Calculated properties

Cu2HgGeSe2Te2 (space group Fmm2), (110) surface, 11.9 Å film by HSE12 -> CBM depth below vacuum 4.58 eV
Mn$_2$NiO$_8$, Fe$_{Mn}$ defect in a sheet, 1 out of 6 by PBEsol (remark: doubtful) -> CBM depth below vacuum 7.45 eV
(11$\bar{2}$0) rhombohedral ordered Cd$_{0.25}$Zn$_{0.75}$Te surface (space group R3m, no. 160), 6.5 Å thin film by PBEsol -> CBM depth below vacuum 3.73 eV
Hg2SeTe (space group Pmn21), (110) surface, 4.0 Å film by HSE06 -> CBM depth below vacuum 3.38 eV
(100) orthorhombic Si$_2$CSn surface (space group Fmm2, no. 42), 5.5 Å thin film by vdW-DF2 -> CBM depth below vacuum 4.64 eV
(010) orthorhombic Sc$_2$BiSbO$_8$ surface (space group Cmmm, no. 65), 10.4 Å thin film by TM -> CBM depth below vacuum 6.49 eV
CdI$_2$, nanosheet by HISS -> CBM depth below vacuum 3.49 eV
K4AgCl5 (space group I4), (100) surface, 14.3 Å film by PBEsol+D3(BJ) -> CBM depth below vacuum 2.22 eV
(100) tetragonal ordered In$_{0.25}$Ga$_{0.25}$Al$_{0.5}$P surface (space group I$\bar{4}$2m, no. 121), 11.1 Å thin film by PBEsol -> CBM depth below vacuum 4.24 eV
(001) orthorhombic AlSiP$_3$ surface (space group Pnma, no. 62), 6.1 Å thin film by PBEsol -> CBM depth below vacuum 4.04 eV
(11$\bar{2}$0) rhombohedral ordered In$_{0.5}$Al$_{0.5}$Sb surface (space group R3m, no. 160), 6.7 Å thin film by PBEsol -> CBM depth below vacuum 4.74 eV
(001) monoclinic NaSO$_2$ surface (space group P2/c, no. 13), 5.8 Å thin film by HSE06 -> CBM depth below vacuum 1.34 eV
GeO2 (space group Pnma), (100) surface, 9.7 Å film by revTPSS -> CBM depth below vacuum 4.00 eV
AgBi2Se3Cl (space group P21/m), (010) surface, 10.2 Å film by PBEsol -> CBM depth below vacuum 4.10 eV
monoclinic Ga$_6$Se$_5$S (space group Cm, no. 8), nanosheet, 2-layer slab by r2SCAN+D3(BJ) (remark: doubtful) -> CBM depth below vacuum 3.72 eV
(11$\bar{2}$0) rhombohedral KHS surface (space group R3m, no. 160), 7.4 Å thin film by r2SCAN+rVV10 -> CBM depth below vacuum 1.43 eV
Rb2KOCl (space group Cmcm), (100) surface, 8.2 Å film by r²SCAN -> CBM depth below vacuum 0.99 eV
(010) monoclinic Al$_2$Te$_3$ surface (space group Cc, no. 9), 6.3 Å thin film by HSE06 -> CBM depth below vacuum 3.99 eV
(100) orthorhombic ordered In$_{0.2}$Ga$_{0.2}$Al$_{0.6}$P surface (space group Imm2, no. 44), 5.9 Å thin film by r²SCAN -> CBM depth below vacuum 4.96 eV
(11$\bar{2}$0) hexagonal TiSe surface (space group P$\bar{6}$m2, no. 187), 6.7 Å thin film by HISS -> CBM depth below vacuum 3.83 eV
(100) tetragonal Li$_2$ZnSiS$_4$ surface (space group I$\bar{4}$, no. 82), 5.5 Å thin film by HISS -> CBM depth below vacuum 2.57 eV
(100) monoclinic ordered In$_{0.6}$Al$_{0.4}$P surface (space group C2, no. 5), 4.5 Å thin film by PBEsol -> CBM depth below vacuum 4.75 eV
(010) monoclinic ordered InAs$_{0.2}$Sb$_{0.8}$ surface (space group Cm, no. 8), 9.1 Å thin film by HISS+SOC -> CBM depth below vacuum 3.64 eV
(100) tetragonal ordered Hg$_{0.75}$Zn$_{0.25}$Te surface (space group I$\bar{4}$2m, no. 121), 9.6 Å thin film by r2SCAN+D3(BJ)-ATM -> CBM depth below vacuum 4.08 eV
(100) tetragonal BaAl$_2$Te$_4$ surface (space group P4/nbm, no. 125), 12.7 Å thin film by HSE06 -> CBM depth below vacuum 3.35 eV
(100) monoclinic SrSeO$_3$ surface (space group P2$_1$/m, no. 11), 8.4 Å thin film by r²SCAN -> CBM depth below vacuum 1.07 eV
SnPt2Se6, sheet by PBEsol -> CBM depth below vacuum 4.23 eV
(100) orthorhombic Sr$_2$ZnPAs surface (space group Cmc2$_1$, no. 36), 6.3 Å thin film by HSE06 -> CBM depth below vacuum 3.07 eV
(100) tetragonal ordered CuIn$_{0.5}$Al$_{0.5}$Te$_2$ surface (space group I$\bar{4}$2m, no. 121), 15.2 Å thin film by PBEsol -> CBM depth below vacuum 3.92 eV
(100) monoclinic ordered Cs$_{0.2}$Rb$_{0.8}$F surface (space group C2/m, no. 12), 17.4 Å thin film by HSE06 -> CBM depth below vacuum 1.05 eV
(0001) hexagonal NpBr$_3$ surface (space group P6$_3$/m, no. 176), 4.4 Å thin film by PBEsol -> CBM depth below vacuum 4.62 eV
(010) orthorhombic TlCNS surface (space group Pbcm, no. 57), 10.0 Å thin film by HSE06 -> CBM depth below vacuum 3.19 eV